Calculated properties

compound	case	method	remark	result
gas-phase reaction SbH2(SH) → SbH + H2S	-	transition-state theory on r²SCAN-D4//PBE0-D3(BJ)	not checked against measurements; the products need a change of spin	log10 of the high-pressure rate constant in s⁻¹ (200 °C) -4.8; log10 of the high-pressure rate constant in s⁻¹ (300 °C) -1.6; log10 of the high-pressure rate constant in s⁻¹ (400 °C) 0.7
a-InGaZnO₄	O atom (bonded to 2 In, 1 Ga and 1 Zn; 2.40 Å from the defect) at an O vacancy (charge +2; the missing O was bonded to 2 In, 1 Ga and 1 Zn; nearest metals Ga at 2.2 Å, Zn at 2.4 Å, In at 2.4 Å, In at 3.0 Å and Zn at 3.4 Å)	LAK on r²SCAN geometries	such values missed their lab check; a learned potential made the glass	quadrupole coupling C_Q of ¹⁷O 4.21 MHz
otherwise clean Si(001)-2×1, strained by −1.5% in its plane	reaction H* + H* → H2(g) (recombinative desorption) at the two atoms of one dimer (Si-H and Si-H), 2.29 nm² cell	r²SCAN+rVV10	not checked against measurements	reaction energy (to the separated products) 2.06 eV; reaction energy (to the adsorbed products, before desorption) 1.99 eV; desorption energy of the gaseous product 0.07 eV
gas-phase reaction PF3 + H2O → PF2(OH) + HF	-	transition-state theory on r²SCAN-D4//PBE0-D3(BJ)	not checked against measurements; the barrier from the reactants' complex may be much higher	log10 of the rate per molecule in s⁻¹ under 100 Pa of the co-reactant (200 °C) -11.0; log10 of the rate per molecule in s⁻¹ under 100 Pa of the co-reactant (300 °C) -8.6; log10 of the rate per molecule in s⁻¹ under 100 Pa of the co-reactant (400 °C) -6.9
clean Ru(0001) surface	Cl atom (in Cl3Ti; bonded to Ti, and to Ru of the surface; one of 2 alike) of the adsorbed product of the step TiCl4 → TiCl3* + Cl*, areal coverage of 0.99 per square nanometer	r²SCAN ΔSCF on r²SCAN+rVV10 geometries	its lab check passed, but had no case like this; the product may have lower forms	core-level Cl 2p3/2 binding energy (from the Fermi level, calibrated to one measured line) 198.72 eV
Si0.5Ge0.5(100)-(2×1), with one H on each dimer atom	etch step (*Ge)(*GeH)(*Si)SiH + HF(g) + HF(g) → (*Ge)(*GeH)(*Si)SiF + HF(g) + H2(g) (HF replacing H, with a second HF as the proton's relay), at a site where one Si atom starts bonded to H at 1.49, Si at 2.36, Ge at 2.40, Ge at 2.45 Å, 1.22 nm² cell	r²SCAN+rVV10	this method missed its lab check on barriers; one random arrangement of the alloy	activation barrier (from the adsorbed state) 1.14 eV; transition-state energy (relative to the separated reactants) 0.55 eV; reverse barrier (from the adsorbed products) 2.01 eV
gaseous RhCl	-	PBE0-D3(BJ)	spin-orbit coupling is treated only roughly	dipole moment 5.04 D; HOMO energy -6.71 eV; calculated HOMO-LUMO gap 3.44 eV; zero-point energy 2.1 kJ/mol; standard entropy at 298 K 251 J/(mol K); harmonic wavenumber of the strongest infrared band 357 cm-1
surface-fluorinated (1̄11)-oriented monoclinic HfO₂ (fluorine areal density 18.3 nm⁻²)	O atom (bonded to Mo, and to Hf of the surface) of intact adsorbed MoO2Cl2, areal coverage of 0.76 per square nanometer	HSE06 ΔSCF on r²SCAN+rVV10 geometries	its lab check passed, but had no case like this; the surface is metastable, as it has a lower form; a bond of the surface opens	core-level O 1s binding energy (from the vacuum level of the adsorbate-free surface, calibrated to one measured line) 538.23 eV; core-level O 1s binding-energy shift (relative to the substrate's own line) 0.29 eV
the gas-phase dissociative ionization e⁻ + BMe2(NH3) → BMe2⁺ + NH3 + 2 e⁻	-	ωB97M-V//ωB97X-D3(BJ)	not checked against measurements	thermochemical threshold energy at 0 K 6.65 eV
α-cristobalite SiO₂(101) surface with 4.9 single silanol groups per nm²	Al atom (bonded to 3 C, and to O of the surface) of intact adsorbed AlEt3, areal coverage of 0.61 per square nanometer	PBEsol ΔSCF on r²SCAN+rVV10 geometries	not checked against measurements	core-level Al 2p3/2 binding-energy shift (relative to Al bonded to 3 C in gaseous AlEt3) -1.42 eV
aqueous-phase conversion of [Fe(C₂O₄)(H₂O)₄]⁺ to [Fe(C₂O₄)(OH)(H₂O)₃] with release of H⁺	ligand, in any protonation state: oxalate	r²SCAN-D4/SMD//B3LYP-D4 with no outer waters and a literature proton hydration energy	the same calculation in ωB97M-V/SMD missed its lab check; the method's mean absolute error on like measurements is 4.0 log units	pKa at 25 °C -0.6
substitutional B on the Si site near the a-SiO₂/a-InGaZnO₄ interface, model 2	a-SiO₂ side of interface 1, d = 3.0 Å	HSE06	one site in one model; this method missed its lab check	transition level above valence band of amorphous InGaZnO4 (+1/0) 0.59 eV
amorphous mixed oxide of indium, gallium and zinc in the atomic proportions 2:1:1	O atom (bonded to 2 In and 1 Ga; to 2 In, 1 Ga and 1 Zn without the defect; 1.73 Å from the defect) at interstitial H (charge +1; as a hydroxyl; nearest metals Zn at 2.5 Å, Ga at 2.5 Å, In at 2.6 Å, Ga at 2.7 Å and In at 2.8 Å)	r²SCAN	not checked against measurements; a learned potential made the glass; without the cell's charged background, about 0.2 eV higher per unit of positive charge; with the core hole its sign may differ	initial-state O 1s binding-energy shift (relative to its element's mean in the defect-free film) -0.07 eV; initial-state O 1s binding-energy shift (relative to the same atom without the defect) -0.27 eV
gas-phase dissociative ionization e⁻ + NbEtCl4 → NbCl4⁺ + C2H5 + 2 e⁻	-	r²SCAN-D4//ωB97X-D3(BJ)	not checked against measurements	thermochemical threshold energy at 0 K 9.10 eV
Si vacancy near the interface of SiO2 on 4H-SiC(11-20)	6.8 Å into the 4H-SiC from interface 2, at a site bonded to 4 C, Fermi level at the VBM of 4H-SiC, against Si	HSE06	one site in one model; not checked against measurements	formation energy (charge -1) 9.48 eV; formation energy (charge -2) 11.92 eV; formation energy (charge -3) 14.66 eV; formation energy (charge -4) 17.89 eV
gas-phase dissociation Si(CH2tBu)Cl3 → Si(CH2tBu)Cl2 + Cl	-	PBE0-D3(BJ)//ωB97X-D3(BJ)	not checked against measurements	bond dissociation energy at 0 K 4.62 eV